Computed values

Formula & Space group & Case & Theory & Remark & Result \\
\hline
FeSb$_{2}$ (iron antimonide) & Pnnm, orthorhombic & (001) surface plane, 7.8 Å thick & DFT (PBEsol) & doubtful & density of electronic states g(E) within roughly 0.2 eV on either side of the Fermi level 0.898 states/eV per atom \\
YGa$_{3}$ intermetallic & P6$_{3}$/mmc, hexagonal & (0001) surface plane, 9.0 Å thick & PET-MAD-S 1.6 (machine-learned potential) & - & γ$_{surf}$ 0.94 J m⁻² \\